Calculations on the second structural variant of the Σ9(114) Mo boundary with LDA (Quantum ESPRESSO, on a learned potential's structure, mesh ang: 45) yield a GB energy of 2.318 J/m². Calculations on the Ga_Ge defect with 6 Ti, 1 Ge and 1 Si neighbours in amorphous Ti0.50(Si,Ge)0.50 at its contact with the Si0.5Ge0.5 substrate (site 15, wide sample 3) with DFT (r2SCAN) yield an added volume ΔV from the dopant of -0.799 Å3, an energy left over after taking out the dopant atom of 0.0011 eV and an unrecovered volume change after removing the dopant (magnitude) of 0.070 Å3.